Computed values

DFT-r2SCAN predicts that Co1 Fe4 Si1 [P3m1, trigonal] has an incompressibility of 182 GPa.
DFT-r2SCAN predicts that ScZrGe4 [Amm2] has an incompressibility of 99 GPa.
DFT-r2SCAN predicts that Au2 Ba1 O8 Sr4 [I4/mmm, tetragonal] has an incompressibility of 100 GPa.
DFT-r2SCAN gives Al1 Fe3 Tb2 [R-3m, rhombohedral] an incompressibility of 85 GPa.
DFT-r2SCAN gives Cu3 Ge1 Se4 [Pmn21, orthorhombic] an incompressibility of 71 GPa.
DFT-r2SCAN predicts that Fe1 Si1 U1 [Pnma, orthorhombic] has an incompressibility of 88 GPa.
r2SCAN+rVV10 gives chalcopyrite zinc silicon arsenide an incompressibility of 80 GPa.
DFT-r2SCAN gives Co3Ru4 [R-3m] an incompressibility of 221 GPa.
r2SCAN+rVV10 predicts that SrCaSb [I4/mmm] has an incompressibility of 36 GPa.
DFT-r2SCAN predicts that Mn1 Si1 Ta1 [P-62m, hexagonal] has an incompressibility of 169 GPa.
DFT-r2SCAN gives Sc3 Se1 [Cmcm, orthorhombic] an incompressibility of 73 GPa.
DFT-r2SCAN gives double perovskite Sr2YOsO6 an incompressibility of 153 GPa.
r2SCAN+rVV10 predicts that La3 Pt1 Sn1 [Pnma, orthorhombic] has an incompressibility of 52 GPa.
r2SCAN+rVV10 gives Br1 Cu1 O2 Sr2 [R-3m, rhombohedral] an incompressibility of 56 GPa.
DFT-r2SCAN gives Ru2 Si1 Ti1 [Fm-3m, cubic] an incompressibility of 266 GPa.
r2SCAN+rVV10 gives CaGeSe2 [R-3m] an incompressibility of 58 GPa.
r2SCAN+rVV10 gives paraelectric barium aluminate an incompressibility of 97 GPa.
DFT-r2SCAN gives Ag2 Ge1 S3 [Cmc21, orthorhombic] an incompressibility of 56 GPa.
r2SCAN+rVV10 gives Cd1 Cu1 In4 [P4/mcc, tetragonal] an incompressibility of 60 GPa.
DFT-r2SCAN gives LaTiGe3 [P63/mmc] an incompressibility of 97 GPa.
r2SCAN+U+rVV10 predicts that In2 Mo1 O6 [P42/mnm, tetragonal] has an incompressibility of 195 GPa.
r2SCAN+rVV10 gives B1 Ge3 Ta5 [P63/mcm, hexagonal] an incompressibility of 223 GPa.
DFT-r2SCAN predicts that Bi3 Ca3 Pt2 [Cmcm, orthorhombic] has an incompressibility of 62 GPa.
r2SCAN+rVV10 gives Ca1 Pb15 Se16 [Im-3m, cubic] an incompressibility of 54 GPa.